monoclinic MgBa2Si2O7, Vac_Mg by r²SCAN with HSE06 band edges => number of unpaired electrons in the +2 charge state 0.00, number of unpaired electrons in the +1 charge state 1, number of unpaired electrons in the 0 charge state 0.00, number of unpaired electrons in the -1 charge state 1, number of unpaired electrons in the -2 charge state 0.00
tetragonal scheelite BiO4V in I41/a, Ce substitutional on Bi by r²SCAN with HSE06 band edges => number of unpaired electrons in the +1 charge state 0.00, number of unpaired electrons in the 0 charge state 1
Cu3P4S3Br3 in Pnma, S vacancy, site 4c at 0.44 0.25 0.38 by r²SCAN with HSE06 band edges => number of unpaired electrons in the 0 charge state 0.00, number of unpaired electrons in the -1 charge state 1, number of unpaired electrons in the -2 charge state 0.00
Ag2CdGeTeSe3 in Cm, Co on Ge's site by r²SCAN+rVV10 with HSE06 band edges (remark: further charges may be stable) => number of unpaired electrons in the 0 charge state 3, number of unpaired electrons in the -1 charge state 4
AcSF in P4/nmm, Vac_Ac by r²SCAN with HSE06 band edges (remark: further charges may be stable) => number of unpaired electrons in the +3 charge state 0.00, number of unpaired electrons in the +1 charge state 0.00, number of unpaired electrons in the -1 charge state 0.00, number of unpaired electrons in the -2 charge state 1, number of unpaired electrons in the -3 charge state 0.00
PdGeO4 in C2/m, Vac_Pd by r²SCAN+rVV10 with HSE06 band edges => number of unpaired electrons in the +2 charge state 0.00, number of unpaired electrons in the +1 charge state 1, number of unpaired electrons in the 0 charge state 2, number of unpaired electrons in the -1 charge state 3, number of unpaired electrons in the -2 charge state 2
Nb2SnO6 in C2/c, Vac_Nb by r²SCAN with HSE06 band edges => number of unpaired electrons in the 0 charge state 1, number of unpaired electrons in the -1 charge state 0.00, number of unpaired electrons in the -3 charge state 0.00, number of unpaired electrons in the -5 charge state 0.00
SnCa2 in Pnma, La_Ca, 4c lattice site at (0.02, 0.25, 0.18) in reduced coordinates by r²SCAN with HSE06 band edges (remark: further charges may be stable) => number of unpaired electrons in the +1 charge state 0.00, number of unpaired electrons in the 0 charge state 1
stannite-type InZn2CuS4, Li_Zn by r²SCAN with HSE06 band edges (remark: further charges may be stable) => number of unpaired electrons in the 0 charge state 1, number of unpaired electrons in the -1 charge state 0.00
MoWS4 in Amm2, H_i by r²SCAN+rVV10 with HSE06 band edges => number of unpaired electrons in the +1 charge state 0.00, number of unpaired electrons in the 0 charge state 1, number of unpaired electrons in the -1 charge state 0.00
C in Fd-3m, interstitial N by r²SCAN with HSE06 band edges => number of unpaired electrons in the +1 charge state 0.00, number of unpaired electrons in the 0 charge state 1, number of unpaired electrons in the -1 charge state 0.00
MgBi2O4 in C2/m, Vac_Bi by r²SCAN with HSE06 band edges => number of unpaired electrons in the -3 charge state 0.00
SnCd2GeP4 in I-4, vanadium-on-tin substitution by r²SCAN with HSE06 band edges => number of unpaired electrons in the +1 charge state 0.00, number of unpaired electrons in the 0 charge state 1, number of unpaired electrons in the -1 charge state 2
K4(H2P2O7)2·H2O in C2/c, interstitial K by r²SCAN with HSE06 band edges (remark: further charges may be stable) => number of unpaired electrons in the +1 charge state 0.00, number of unpaired electrons in the 0 charge state 1
Cd2HgS3 in Cc, Vac_Hg by r²SCAN+rVV10 with HSE06 band edges (remark: further charges may be stable) => number of unpaired electrons in the +2 charge state 0.00, number of unpaired electrons in the 0 charge state 0.00, number of unpaired electrons in the -1 charge state 1, number of unpaired electrons in the -2 charge state 0.00
CuMg2GaS4 in I-42m, Co on Mg's site by r²SCAN with HSE06 band edges (remark: further charges may be stable) => number of unpaired electrons in the 0 charge state 3, number of unpaired electrons in the -1 charge state 2